Q: What does HSE06 give for a (001) film of PbSe (about 9 Å thick, with Ba for the outermost Pb)?
A: The calculated lowest direct bandgap is 1.840 eV.

Q: What does PBE give for a slab cut parallel to the (100) plane of TaTiSi2 (tantalum titanium silicide) (~7 Å thick, indexed on the ordered crystal's axes, outermost Ti replaced by V)?
A: The E_vac − E_F is 4.21 eV.